Computed values

Compound, Symmetry, Case, Functional, Remark, Work function [eV]
NiRh8, I4/mmm, "(110) surface, thickness t = 11.3 Å", r2SCAN+rVV10, -, 5.20
CaZnAsCl, -, "Se substituting for Cl in a sheet, 1 in 8", PBEsol, doubtful, 4.99
BaRuIrGe2, I-4m2, "(100) surface, 17.1 Å film", HISS, -, 3.77
VPd11, Cmmm, "(010) surface, 11.6 Å film", HSEsol, -, 5.06